Computed values

Compound  System  Theory  Remark  Energy of the transition state relative to the gas-phase reactant [eV]
reaction Rh(acac)(cod)* → Rh(cod)* + acac* on Rh(111) precovered with 10.2 Si per nm²  1.57 nm² cell, acac: acetylacetonate, cod: 1,5-cyclooctadiene  RPBE//rev-vdW-DF2  only an estimate, as no saddle converged  -1.09
*CH₃CH(CH₃)OH → *CH₃CH(CH₂)OH + *H on CH₂CHCHCH₂*-precovered Ru(0001), 2.0 CH₂CHCHCH₂* nm⁻²  1.02 nm² surface supercell  RPBE//rev-vdW-DF2  any barrier to entering the layer is left out  1.33
H* release from Mo((CH₃)₃CN)2(N(CH₃)₂)2* to form Mo((CH₃)₃CN)2(CH₃NCH₂)(N(CH₃)₂)* on Mo(321) bearing a coadsorbed Si layer of 5.4 atoms per nm²  1.67 nm² surface supercell  RPBE//rev-vdW-DF2  -  1.74
the reaction BH3* → BH2* + H* on Ir(111) precovered with 7.8 Cl per nm²  1.03 nm² cell  r2SCAN+rVV10//rev-vdW-DF2  the same calculation in rev-vdW-DF2 missed its lab check on clean surfaces' barriers; the search may have missed a lower arrangement of the layer; any barrier to entering the layer is left out; the saddle is mainly another motion than the bond's breaking; further bonds break past the saddle  -1.92